Simulation summary

r²SCAN+D3(BJ)-ATM predicts that In substituting for Ge in Li2ZnGeS4 (space group Pc) (1 in 4) has a substitutional energy of 1.05 eV.
r2SCAN predicts that substitutional Li on the Al site in MoSi2-type AlAu2 (1-in-9 replacement) has a substitutional energy of -0.63 eV.
PBEsol gives substitutional Pt on the Ag site in AgPd3Ti2 (space group P4mm, tetragonal) (1-in-4 replacement) a substitutional energy of -1.33 eV.
HSE06 gives substitutional Si on the Ge site in GaFeGe (space group Fddd, orthorhombic) (1-in-12 replacement) (remark: doubtful: it includes the strain energy of another functional's geometry) a substitutional energy of -0.06 eV.
MS-PBEl predicts that substitutional Rb on the Na site in WLaMgNaO6 (space group C2/m, monoclinic) (1-in-4 replacement) (remark: doubtful: it includes the strain energy of another functional's geometry) has a substitutional energy of 0.52 eV.
MACE-MPA-0 (machine-learned potential) gives substitutional In on the Sc site in BiSc2Se (space group R-3m, rhombohedral) (1-in-14 replacement) a substitutional energy of 2.19 eV.
HSE06 predicts that substitutional Li on the Cu site in Al3CuPt4Sr2 (space group P-4m2, tetragonal) (1-in-4 replacement) has a substitutional energy of -0.55 eV.
PET-MAD-S 1.6 (machine-learned potential) gives substitutional Hf on the Zr site in V4NbZr (space group F-43m, cubic) (1-in-4 replacement) a substitutional energy of -0.03 eV.
PBEsol predicts that substitutional Bi on the Pb site (site 1 of 2) in lead(II,IV) oxide (Pb3O4) (space group Pbam, orthorhombic) (1-in-12 replacement) has a substitutional energy of 0.11 eV.
r2SCAN gives substitutional P on the S site (next to 3 Cr and 1 In) in A-site-ordered spinel Cr4InCuS8 (1-in-16 replacement) a substitutional energy of 1.93 eV.
PET-OMat-S (machine-learned potential) gives substitutional S on the Se site (site 3 of 6) in Hf2Se3 (space group Cc, monoclinic) (1-in-24 replacement) a substitutional energy of -0.61 eV.
r2SCAN gives substitutional C on the B site in GaRh5Sc2B2 (space group P4/mbm, tetragonal) (1-in-8 replacement) a substitutional energy of 2.00 eV.